According to PET-MAD-S 1.6+D3(BJ) (machine-learned potential), N3 Sc2 Y1 [No. 71] has a shear modulus (Hill average) of 147.1 GPa and a Young's modulus (Hill average) of 345.7 GPa. According to WC, Mg4 Se1 Te3 [No. 115] has a hole mass (harmonic mean over directions) of 0.444 m_e. According to PBE+D3(BJ), MoReS4 [Cm] (+2.4% uniaxial strain along [010], other dimensions held) has a density of states within about 0.2 eV of the Fermi level of 0.514 states/eV per atom, an energy relative to the unstrained cell of 4.674 meV/atom and a uniaxial stress, positive in tension of 3.320 GPa. At the GGA-PBEsol level, spinel cadmium gallium oxide [No. 227] (under biaxial strain of -0.5% in the (001) plane) (remark: without LO-TO splitting) shows a top optical phonon of 696 cm⁻¹. At the MACE-MPA-0 (machine-learned potential) level, In4 N5 Y1 [No. 12] shows a shear modulus (Hill average) of 84.73 GPa, a Young's modulus (Hill average) of 214.5 GPa, a Poisson's ratio (Hill average) of 0.266, a longitudinal speed of sound in a polycrystal of 5.889 km/s, a transverse speed of sound in a polycrystal of 3.325 km/s and an elastic Debye temperature of 463.6 K. At the GGA-PBE level, Cl3 Co1 Na1 [No. 63] (under biaxial strain of +1.6% in the (001) plane) shows a volume of 20.5 Å³ per atom. According to GGA-PBEsol, Co3 Pd2 [No. 166] has an energy of formation of 0.10 eV per atom. According to r²SCAN, FeCoNi [I4mm] (+2% biaxial strain in the (100) plane, other dimensions held) has a density of states within about 0.2 eV of the Fermi level of 0.778 states/eV per atom, a mean Fermi velocity of 3.404 10⁵ m/s, a spin polarisation near the Fermi level of -67.05 % and a largest spin moment on one atom of 2.944 μB. At the WC level, Ag1 Fe6 Sn4 [No. 166] shows a density of states within about 0.4 eV of the Fermi level of 0.678 states/eV per atom, a spin polarisation near the Fermi level of -31.38 % and a largest spin moment on one atom of 2.099 μB. At the r²SCAN level, ZrHfSiGe [Pmmm] (on the lattice of ZrTiSiGe) shows a density of states within about 0.2 eV of the Fermi level of 0.360 states/eV per atom and a mean Fermi velocity of 4.671 10⁵ m/s. According to GGA-PBEsol, Al1 Mo4 Se8 [No. 216] has a volume of 20.2 Å³ per atom. At the GGA-PBEsol level, Li1 Na2 Ni3 O6 [No. 2] (under biaxial strain of -1.5% in the (010) plane) shows a longest distance from Na to its first shell of neighbours of 2.322 Å and a strain normal to the (010) plane of 1.319 %. According to rVV10, Al2 Ge2 Se5 [No. 164] has a volume of 22.9 Å³ per atom. According to rev-vdW-DF2, Ge1 Sb2 Si1 [No. 160] has an energy of formation of 0.27 eV per atom. According to GGA-PBEsol, Ga1 O3 Sc1 [No. 140] has a density of 5.269 g/cm³, a mean distance to the nearest neighbour of 1.965 Å, a lattice constant a of 5.293 Å, a lattice constant c of 7.321 Å and a mean distance from the Ga site to its 6 nearest neighbours of 1.931 Å. At the PBE+U level, Cr1 Ni3 O8 Zn3 [No. 12] shows a volume of 10.3 Å³ per atom.